First-principles data

Compound & Case & Method & Result \\
\hline
formation of MoO(CH$_{3}$O)(OH)Cl$_{2}$ from MoO$_{2}$Cl$_{2}$ and CH$_{3}$OH via gas-phase addition & - & ωB97X-D3(BJ) & Hirshfeld partial charge on Mo in the reaction product 0.91 e \\
gas-phase reaction MoOF4 + SiH3OH → Mo(OSiH3)(OH)F4 & second reactant: a molecular model of a lone silanol, in its smallest model; surface modeled: silica & ωB97X-D3(BJ) & Hirshfeld partial charge on Mo in the reaction product 1.10 e \\
the gas-phase addition MoO2I2 + CH3OH → Mo(OHCH2O)(OH)I2 & - & ωB97X-D3(BJ) & Hirshfeld partial charge on Mo in the reaction product 0.59 e; Hirshfeld partial charge on C in the reaction product 0.08 e \\
the gas-phase addition MoO2F2 + CH4 → Mo(CH3O)(OH)F2 & - & ωB97X-D3(BJ) & Hirshfeld partial charge on Mo in the reaction product 0.91 e; Hirshfeld partial charge on C in the reaction product -0.03 e \\